Simulation summary

When the (0001) surface of La2RhSi3 in P6/mmm (ending in half a plane of La over RhSi3) is calculated with r2SCAN, the γ<sub>avg</sub> is 1.55 J m-2 and the mean tensile surface stress averaged over in-plane directions is 0.7 N/m.
When tetragonal SnHgCuAgS<sub>4</sub> (001) in I-4 (outermost layer a half layer of AgCu, subsurface 2 S) is calculated with r2SCAN, the γ<sub>avg</sub> is 0.44 J m-2 and the mean tensile surface stress averaged over in-plane directions is -0.2 N/m.
When hexagonal TiPr<sub>3</sub>Sb<sub>5</sub> (10-11) in P6<sub>3</sub>/mcm (outermost layer Sb, subsurface Pr and, on the other side, outermost layer PrSb, subsurface Sb) is calculated with r²SCAN+rVV10, the γ<sub>avg</sub> is 1.01 J m-2 and the mean tensile surface stress averaged over in-plane directions is 0.7 N/m.
We ran r2SCAN on orthorhombic Ni<sub>3</sub>Ca<sub>2</sub> (110) in Cmce (outermost layer Ni, subsurface CaNi and, on the other side, outermost layer CaNi, subsurface CaNi) and found that its γ<sub>avg</sub> is 1.22 J m-2 and its mean tensile surface stress averaged over in-plane directions is 1.4 N/m.